Computed values

gas-phase reaction MoF5(OH) → MoF5 + OH; PBE0-D3(BJ); r(Mo-O), leaving ligand, reactant geometry 1.825 Å; sum of Wiberg-Mayer bond orders to the leaving ligand 1.09; inverse compliance constant of the breaking bond 409 N/m; q_Bader(leaving ligand) in the reactant -0.39 e; bond snapping energy (electronic, unrelaxed fragments) 387 kJ/mol
gas-phase reaction MoF5(OMe) → MoF5 + OMe; PBE0-D3(BJ); r(Mo-O), leaving ligand, reactant geometry 1.797 Å; sum of Wiberg-Mayer bond orders to the leaving ligand 1.15; inverse compliance constant of the breaking bond 492 N/m; q_Bader(leaving ligand) in the reactant -0.29 e; bond snapping energy (electronic, unrelaxed fragments) 378 kJ/mol
gas-phase reaction Mo(OMe)5 → Mo(OMe)4 + OMe; PBE0-D3(BJ); r(Mo-O), leaving ligand, reactant geometry 1.929 Å; sum of Wiberg-Mayer bond orders to the leaving ligand 0.79; inverse compliance constant of the breaking bond 302 N/m; q_Bader(leaving ligand) in the reactant -0.55 e; bond snapping energy (electronic, unrelaxed fragments) 379 kJ/mol
gas-phase reaction MoO2(tBu-amd)2 → MoO(tBu-amd)2 + O, tBu-amd: N,N'-di-tert-butylacetamidinato; PBE0-D3(BJ); r(Mo-O), leaving ligand, reactant geometry 1.684 Å; sum of Wiberg-Mayer bond orders to the leaving ligand 1.80; inverse compliance constant of the breaking bond 775 N/m; q_Bader(leaving ligand) in the reactant -0.85 e; bond snapping energy (electronic, unrelaxed fragments) 653 kJ/mol